First-principles data

Compound & Symmetry & Case & Functional & Result & measured \\
\hline
orthorhombic Ga2O4Pb & Pnma, no. 62 & - & DFT-PBEsol & magnetic moment 0.00 μB/atom & - \\
rhombohedral B6C2ScTi4 & R-3m, no. 166 & (0001) surface plane & DFT-r2SCAN & surface energy 3.58 J/m2 & - \\
monoclinic AsGaOs & C2/m, no. 12 & - & r2SCAN+rVV10 & magnetic moment 0.00 μB/atom & - \\
Pt2TiO6 & P-31m & - & r2SCAN+U & shear modulus 114 GPa; Young's modulus 294 GPa & - \\
monoclinic O4SeSi & C2/m, no. 12 & - & r2SCAN+rVV10 & calculated band gap 4.58 eV & - \\
tetragonal Sb2Zn & I-42d, no. 122 & - & r2SCAN+rVV10 & volume 32.5 Å³/atom & - \\
FeSi-type osmium monosilicide & - & - & DFT-r2SCAN & density 13.46 g/cm³; cohesive energy 6.77 eV/atom & density 13.71 g/cm³ (FeSi type) \\
monoclinic Li3O8Ti5 & C2, no. 5 & - & DFT-r2SCAN & calculated band gap 0.00 eV & - \\